crystal  symmetry  system  theory  intragranular κ_lat along the a axis (grain size 100 nm) [W/m·K]  κ_L along b in a single 100 nm grain [W/m·K]  c-axis lattice thermal conductivity of a single 100 nm grain [W/m·K]
AgCuPtO4  C2/m  at 600 K  DFT-r2SCAN  1.8  3.7  1.7
AgBS₂  No. 122  calculated at 300 K  DFT-r2SCAN  2.4  2.4  2.1
Ba₂PO₃N  No. 62  calculated at 300 K  DFT-r2SCAN  1.1  1.2  0.92
Mg(IO₃)₂  No. 4  calculated at 300 K  DFT-r2SCAN  2.2  1.2  2.1
ZnNiPtO₄  No. 74  calculated at 300 K  r2SCAN+U  10  18  9.9
Sr₂Cu₃O₄Br₂  No. 139  calculated at 600 K  DFT-r2SCAN  2.2  2.2  0.53
MoCl₃  No. 163  calculated at 600 K  r2SCAN+U+rVV10  2.0  2.0  0.39
Sr₃Si₂P₄  No. 15  calculated at 300 K  r2SCAN+rVV10  2.4  1.9  2.0